r²SCAN+rVV10 gives wurtzite AlN with In on 41.7% of the cation sites (stress-free, one quasi-random Al28In20N48 cell, lowest unconstrained path found for polarization reversal in 48 formula units) (remark: not checked against measurements) a ferroelectric switching barrier of 95.3 meV per formula unit. optB88-vdW//rev-vdW-DF2 predicts that *CH$_2$CH → *CH$_2$C + *H over Rh(211) (remark: not checked against measurements) has a surface reaction energy ΔE, each adsorbate in its own cell of -0.27 eV. HSE06 gives oxygen interstitial near the heterointerface of an amorphous HfO$_2$ film on amorphous InGaZnO$_4$ (3.9 Å into the amorphous HfO2 from interface 1, bonded to 3 Hf + 1 O at charge +2, bonded to 3 Hf at charge -2, Fermi level at the VBM of amorphous InGaZnO4, against O2 molecules) (remark: one site in one model; not converged with the cell's size; not checked against measurements) a formation energy (q = +2) of -2.52 eV, a formation energy (q = 0) of 0.42 eV and a formation energy (q = -1) of 3.14 eV. LDA predicts that a rock-salt MgO supercell with 2 of its 16 Mg atoms replaced by Be (one quasi-random cell, (111) film at 0% biaxial strain, space group Cm, pseudocubic axes a ≤ b ≤ c) (remark: not checked against measurements; includes local shifts around the defects) has an average a-axis polar displacement of magnesium atoms of 0.025 Å, an average polar displacement of Mg along b of 0.025 Å, a mean Mg polar displacement along the c axis of 0.010 Å and a formal-charge ionic polarization of 18.8 μC/cm2. ωB97M-V/SMD//B3LYP-D4 predicts that Ge-H cleavage in GeH(GeH$_3$)$_2$-H by F⁻ (Ge cluster model, aqueous) (direct reaction in 1 M etchant without forming an adduct, 4 extra explicit solvent waters) (remark: this method missed its lab check) has an electronic complexation energy (reactant complex minus separated reactants) of -26.8 kJ mol⁻¹, an electronic energy of the transition state relative to the separated reactants (Ge-F forms, Ge-H breaks and H transfer) of 121.7 kJ/mol and a relative electronic energy of the product complex (separated reactants set to zero) of 13.4 kJ mol⁻¹. transition-state theory on ωB97M-V//r²SCAN+rVV10 predicts that the reaction H* + H* → H2(g) (recombinative desorption; both atoms leave one Ge atom) with both atoms from the first of two neighbouring top atoms that aren't dimerised (GeH-H and GeH-H) on H-passivated Ge(001)-(2×1) with −3.0% biaxial in-plane strain (lateral cell area of 2.41 nm²) (remark: r2SCAN+rVV10 missed its lab check on barriers) has a log10 of the rate coefficient for crossing the barrier, in s⁻¹, at 300 °C of -1.7, a log10 of the rate coefficient for crossing the barrier, in s⁻¹, at 400 °C of 0.6 and a log10 of the rate coefficient for crossing the barrier, in s⁻¹, at 500 °C of 2.3. r²SCAN+rVV10 predicts that NH$_3$ adsorbed at aminated monoclinic HfO$_2$(001) (bridging NH$_2$: 3.8 nm⁻², bridging OH: 3.8 nm⁻²) (molecular adsorption, coverage 0.95 nm⁻²) (remark: the surface is metastable, as it has a lower form) has a substrate deformation energy E$_{def}$,sub of 0.24 eV, a deformation energy of the adsorbate of 0.01 eV, an interaction energy of the deformed adsorbate and surface of -1.21 eV, a nonlocal dispersion contribution to the adsorption energy of -0.18 eV, a ZPE change on adsorption of 0.12 eV and a harmonic wavenumber of the highest-frequency adsorbate mode of 3582 1/cm. r²SCAN-D4//rev-vdW-DF2 gives solid Ti(C11H23N2)2Cl2 (C11H23N2 has SMILES CCCCC(=NC(C)C)[N-]C(C)C) (molecular crystal, space group Pccn, 4 formula units per primitive cell) (remark: the same calculation in rev-vdW-DF2 missed its lab check on differences between like compounds) a static sublimation energy without vibrational contributions of 143.6 kJ mol⁻¹, a subl. enthalpy (298 K, ΔE$_{static}$ − 2RT approximation) of 138.7 kJ mol⁻¹ and a D4 dispersion correction to the static sublimation energy of 91.2 kJ mol⁻¹. transition-state theory on r²SCAN+rVV10 gives the reaction [C5H6O2]H* + Hf(NMe2)4 → [C5H6O2]Hf(NMe2)3* + HNMe2 (Hf(NMe2)4 = tetrakis(dimethylamido)hafnium) at a full inhibitor layer of acetylacetone (enol) (bound by Hacac → C5H7O2* + ½ H2; 2.5 per nm²) on bare (0001) face of ruthenium (1.57 nm² supercell, gas pressure 10 Pa) (remark: not checked against measurements; with estimated vibrations) a decadic logarithm of the rate constant for release of the gaseous product from the surface in s⁻¹ at 250 °C of 10.8 and a log10 γ (γ = reaction probability per collision) at 250 °C of -8.3. DLPNO-CCSD(T)/CBS//B3LYP-D4 plus ωB97M-V/SMD solvation predicts that the aqueous-phase attack of the HF$_2$⁻ ion that cleaves the Si–N bond of Si(OH)$_3$-N(SiH$_3$)$_2$ (a cluster representing silicon nitride) (3 additional explicit water molecules, 1 M etchant, associative mechanism) (remark: this method missed its lab check; ωB97M-V's Si-N barriers are far below those from measured etch rates) has a Gibbs energy of activation at 25 °C taken as the largest increase from the reactants or any preceding minimum of 75.5 kJ mol⁻¹ and a log10 of the per-bond transition state theory rate in s⁻¹ at 25 °C in 1 M etchant of -0.4. ωB97M-V//PBE0-D3(BJ) in PySCF gives the gas-phase reaction AlHEt2 → AlEt2 + H (remark: not checked against measurements) a bond-breaking enthalpy at 298 K of 360.9 kJ mol⁻¹. r²SCAN+rVV10 on rescaled rev-vdW-DF2 geometries gives substitutional Ti at the Ta site 0.8 Å below the Si-terminated TaSi$_2$(10-12) surface (remark: the same calculation in rev-vdW-DF2 missed its lab check on pure metals) an E$_{sub}$ (Ti replacing Ta, solid Ti and Ta as references) of -0.31 eV and an impurity segregation energy, E(this site) − E(same site type 4.2 Å deep) of -0.13 eV. RPBE gives interstitial F at the coincidence interface of B20 CoSi(001) with Ti-terminated TiN(111) (interfacial solute density of one atom per 1.15 nm², 6:15 surface cells in coincidence at 0°, TiN side strained by 1.5% and -2.4%) (remark: the same calculation in r2SCAN missed its lab check; an idealized interface, with no sites tried inside the TiN; the interface was relaxed in a higher electronic state; the conductor would break within itself first) a solute-induced change in the work of separation per solute atom in the Rice-Wang model, solute on the CoSi side after fracture (negative = embrittling) of -1.91 eV. r²SCAN+rVV10//rev-vdW-DF2 gives the dissociation of adsorbed Mo(PF$_3$)$_6$ into adsorbed Mo(PF$_3$)$_5$ and PF$_3$ on the Si-terminated (112) surface of tetragonal MoSi$_2$ (remark: the same calculation in rev-vdW-DF2 missed its lab check) an activation energy from the adsorbed reactant of 1.48 eV and an E$_{TS}$ relative to the gas-phase reactant of 0.84 eV. r²SCAN+rVV10 gives a 2-atom Al cluster on bare α-Al2O3(0001) (lowest flat-lying form) a shortest intracluster Al–Al distance of 2.81 Å, a shortest bond length to surface O of 1.94 Å, a q$_B$(cluster) of 1.30 e, a cluster net spin magnetic moment from Hirshfeld analysis of 0.0 μ_B and an E$_{adh}$, frozen free-cluster reference (positive = bound) of 3.72 eV. r²SCAN+rVV10//rev-vdW-DF2 gives the reaction MoO2(acac)2(g) + CH3CH(CH3)OH(g) → Mo(s) + CH3C(CH3)O(g) + 4 CH3CHO(g) + 2 CO(g) (acac: acetylacetonate) (remark: this method missed its lab check, putting depositions too far uphill) a ΔE$_{el}$ for the reaction of 6.71 eV, a reaction Gibbs energy at 200 °C with all gaseous species at partial pressures of 1 bar of 2.10 eV, a reaction Gibbs energy at 300 °C with all gaseous species at partial pressures of 1 bar of 1.24 eV and a reaction Gibbs energy at 400 °C with all gaseous species at partial pressures of 1 bar of 0.39 eV.